Calculated properties

Formula, System, Theory, Shortest Pd-C distance to the leaving ligand in the reactant [Å], Longest Pd-C distance to the leaving ligand in the reactant [Å], Total Wiberg-Mayer bond order to the leaving ligand, Bader charge on the leaving ligand in the reactant [e], Electronic dissociation energy to unrelaxed fragments [kJ/mol]
gas-phase reaction PdCp(allyl) → Pd(allyl) + Cp, -, PBE0-D3(BJ), 2.273, 2.414, 0.74, -0.30, 350
gas-phase reaction PdCl2(cod) → PdCl2 + cod, "cod: 1,5-cyclooctadiene", PBE0-D3(BJ), 2.180, 2.201, 1.27, 0.39, 398
gas-phase reaction PdCp(allyl) → PdCp + allyl, -, PBE0-D3(BJ), 2.066, 2.117, 1.34, -0.06, 358
gas-phase reaction Pd(allyl)2 → Pd(allyl) + allyl, -, PBE0-D3(BJ), 2.126, 2.170, 0.99, -0.16, 341